DFT results

crystal	system	theory	remark	Arrhenius parameter Ea of molecular desorption at 250 °C [eV]	lg(A/s⁻¹) for desorption of the undissociated molecule, T = 250 °C	log10 of the first-order rate constant for molecular desorption in s⁻¹ at 150 °C	log10 of the first-order rate constant for molecular desorption in s⁻¹ at 250 °C	log10 of the first-order rate constant for molecular desorption in s⁻¹ at 350 °C
bare W(110)	bis(tert-butylimido)bis(dimethylamido)molybdenum adsorbed on a full inhibitor layer of (dimethylamino)trimethylsilane (bound by SiMe3(NMe2) → SiC5H14N* + ½ H2; 2.0 per nm²), less one molecule per cell,, 1.48 nm² cell	transition-state theory on r2SCAN+rVV10	not checked against measurements; the inhibitors move aside, over an unknown barrier; with estimated vibrations	3.42	23.5	-17.3	-9.5	-4.2